Computed values

| crystal | space group | case | theory | result |
|---|---|---|---|---|
| ScAgCuSn | F$\bar{4}$3m, #216 | - | BEEF-vdW | electronic DOS in a window of about ±0.2 eV centered on the Fermi energy 0.379 states/eV per atom; mean Fermi velocity ⟨v$_{F}$⟩ 6.746 10⁵ m/s |
| MnP-type NiSi | Pnma | -1% uniaxial strain along [100] | HSE12 | electronic DOS in a window of about ±0.2 eV centered on the Fermi energy 0.180 states/eV per atom; E$_{strained}$ − E$_{unstrained}$ 0.759 meV atom⁻¹; uniaxial stress σ (positive in tension) -1.607 GPa |